Calculated properties

With r²SCAN+rVV10, we obtain for the etch step (*Si)2(*SiF)SiF + HF(g) → (*Si)2SiF2 + *SiHF (HF breaking the Si-Si dimer bond; biaxially strained by -2%) on F-terminated Si(100)-(2×1) (one F per dimer atom) (periodic slab with a lateral area of 1.14 nm²) (remark: not checked against measurements) a reactant adsorption energy (negative if bound) of -0.42 eV and an E_rxn (product minus isolated reactants) of -1.59 eV. Calculations on the etch step (*Ge)2(*GeH)GeF + H2O(g) → (*Ge)(*GeH)GeF(OH) + *GeH (H2O breaking the Ge-Ge back bond) on H-terminated Ge(100)-(2×1) (one H per dimer atom) (periodic slab with a lateral area of 1.28 nm²) with r²SCAN+rVV10 (remark: not checked against measurements) yield a reactant adsorption energy (negative if bound) of -0.46 eV and an E_rxn (product minus isolated reactants) of 0.29 eV. Calculations on the etch step (*Ge)2GeCl2 + Cl2(g) → (*Ge)GeCl3 + *GeCl (Cl2 breaking the Ge-Ge back bond; once the site has reacted with 1 Cl2) on Si0.5Ge0.5(100)(2×1) with one Cl per dimer atom (at a site where one Ge atom starts bonded to Cl at 2.14, Cl at 2.25, Ge at 2.43, Ge at 2.53 Å, 1.22 nm² cell) with r²SCAN+rVV10 (remark: not checked against measurements; includes the strain of a crowded layer; one random arrangement of the alloy) yield an adsorption energy before reaction (negative if bound) of -0.16 eV and an energy change from the separated reactants to the product of -2.40 eV. With RPBE//r²SCAN+rVV10, we obtain for the reaction O-SiH2(NHtBu)* + H → O-SiH2* + tBuNH2 (ligand's removal by a hydrogen atom; following O-H* + SiH2(NHtBu)2 → O-SiH2(NHtBu)* + tBuNH2; the grafted Si is bonded to one O of the surface) on α-cristobalite SiO2(101) terminated by 4.9 non-geminal single silanol groups per nm² (1.63 nm² slab cell) (remark: not checked against measurements) an adsorption energy before reaction (negative if bound) of 0.10 eV, a net reaction energy including product desorption, from separated reactants to separated products of -0.36 eV and a reaction energy at the most stable site found, from separated reactants to separated products of -0.34 eV. Calculations on the reaction MoO2Cl2 → MoO2Cl* + Cl* (dissociative adsorption) on clean GaAs(110) (1.35 nm² slab cell) with RPBE//r²SCAN+rVV10 (remark: not checked against measurements) yield an adsorption energy before reaction (negative if bound) of -0.11 eV and an energy change on going from the separated reactants to the product of -0.37 eV. Calculations on the reaction N-H* + SiMe3Cl → N-SiMe2Cl* + CH4 (first ligand exchange) on β-Si3N4(0001) bearing 6.0 NH2 groups and 6.0 NH groups per nm² (1.50 nm² slab cell) with HSE06-D3(BJ)//r²SCAN+rVV10 (remark: not checked against measurements) yield an adsorption energy before reaction (negative if bound) of -0.51 eV, a net reaction energy including product desorption, from separated reactants to separated products of -1.19 eV, an energy of the adsorbed products relative to the separated reactants, before desorption of -1.36 eV and an E_des of the gaseous product of 0.17 eV. Calculations on the reaction H2(g) + CH3* → H* + CH4(g) (exchange with a surface group; the molecule's H atom bonds to the surface group's C atom, and the rest of the molecule stays on the surface) at a surface Ga atom on otherwise clean GaN(11-20) (a neighbouring N bears H, 1.14 nm² cell) with RPBE//r²SCAN+rVV10 (remark: not checked against measurements; a state may be no true minimum) yield an adsorption energy before reaction (negative if bound) of 0.11 eV. Calculations on the reaction O-Hf(NEtMe)3* + H2O → O-Hf(NEtMe)2(OH)* + HNEtMe (co-reactant's ligand exchange; following O-H* + Hf(NEtMe)4 → O-Hf(NEtMe)3* + HNEtMe; the grafted Hf is bonded to one O and one OH of the surface) on hydroxylated h-La2O3(0001) with 10.0 OH/nm² (1.20 nm² slab cell) with ωB97M-V//r²SCAN+rVV10 (remark: not checked against measurements) yield an adsorption energy before reaction (negative if bound) of -0.75 eV, a net reaction energy including product desorption, from separated reactants to separated products of -0.60 eV, an energy of the adsorbed products relative to the separated reactants, before desorption of -1.28 eV and an E_des of the gaseous product of 0.68 eV. With HSE06-D3(BJ)//r²SCAN+rVV10, we obtain for the etch step *HfF5 + HCl(g) → *HfF5-Cl + H (on 1 F) (HCl splitting its H-Cl bond) on F-terminated m-HfO2(-111) (18.3 F nm⁻²) (lateral cell area of 1.31 nm²) (remark: not checked against measurements; the surface is metastable, as it has a lower form) an adsorption energy before reaction (negative if bound) of -0.35 eV. Calculations on the reaction N-H* + Sn(NMe2)4 → N-Sn(NMe2)3* + HNMe2 (first ligand exchange) on NH2- and H-covered AlN(10-10), each outermost Al bearing one NH2 and each outermost N one H (0.93 nm² slab cell) with RPBE//r²SCAN+rVV10 (remark: not checked against measurements) yield an adsorption energy before reaction (negative if bound) of 0.66 eV, a net reaction energy including product desorption, from separated reactants to separated products of 0.91 eV, a reaction energy at the most stable site found, from separated reactants to separated products of 0.73 eV, an energy of the adsorbed products relative to the separated reactants, before desorption of 2.29 eV and an E_des of the gaseous product of -1.38 eV. With r²SCAN+rVV10, we obtain for the ligand transfer F* + SnCl4 → Cl* + SnFCl3, which hands Cl to a top Al atom (originally bonded to 2 O and 2 F) on non-crystalline Al2O3 with 7.2 F atoms per square nanometre (lateral cell area of 1.11 nm²) (remark: not checked against measurements; one patch of a glass that a learned potential made; the surface is metastable, as it has a lower form) an adsorption energy before reaction (negative if bound) of -0.74 eV, a reaction energy ΔE = E(separated products) − E(separated reactants) of 0.56 eV, a ΔE from separated reactants to adsorbed products, prior to desorption of -0.68 eV and a desorption energy (E_des) of the gas-phase product of 1.24 eV. With rev-vdW-DF2//r²SCAN+rVV10, we obtain for the etch step *In + *PH2 + HF(g) → *In-F + PH3(g) (HF turning PH2 into PH3; once the site has reacted with 1 HF) on InP(100)-(2×2), ending in P dimers with one H each (lateral cell area of 1.39 nm²) (remark: not checked against measurements) an adsorption energy before reaction (negative if bound) of -0.52 eV and a reaction energy ΔE = E(separated products) − E(separated reactants) of 1.72 eV.